DFT results

crystal  space group  method  remark  net spin moment [μB per atom]
WAl  #221  r²SCAN  the magnetic order is undecided  0.00
CuZn₂AlTe₄  #121  r2SCAN+rVV10  -  0.00
YMnFeO₅  #55  r2SCAN+U  -  0.25
CaNi2Si  P63/mmc  r²SCAN  -  0.00
Ba2Ga3Sn  Pmm2  r²SCAN  -  0.00
BaAg₂Sn₂  #139  r²SCAN  -  0.00
CaCoF₆  #148  r2SCAN+U+rVV10  the magnetic order is undecided  0.12
RhPd₂Be₃  #123  r²SCAN  -  0.00